DFT results

formula	symmetry	system	theory	remark	result
wurtzite indium nitride	-	Mg_In center, charge -1	PBEsol	-	Mg–N distance to the 4 nearest N neighbors 2.10 Å
beta-silicon nitride	-	Mg_Si center, charge -2	PBEsol	its small supercell probably lowers the symmetry	Mg–N distance to the 3 nearest N neighbors 1.94 Å; longitudinal force constant ΦL(Mg–N) for the 3 N atoms nearest to Mg 10.1 eV/Å²; Mg–N distance (4th nearest N atom) 1.95 Å; bond-stretching force constant k between Mg and its 4th closest N atom 9.4 eV/Å²
wurtzite gallium nitride	P63mc	Mg_Ga center, charge -1	r2SCAN	-	Mg–N distance to the 3 nearest N neighbors 2.03 Å; longitudinal force constant ΦL(Mg–N) for the 3 N atoms nearest to Mg 6.5 eV/Å²; Mg–N distance (4th nearest N atom) 2.05 Å; bond-stretching force constant k between Mg and its 4th closest N atom 5.9 eV/Å²
BN	F-43m	Mg on B's site, charge -1	PBEsol	-	Mg–N distance to the 4 nearest N neighbors 1.82 Å; longitudinal force constant ΦL(Mg–N) for the 4 N atoms nearest to Mg 20.7 eV/Å²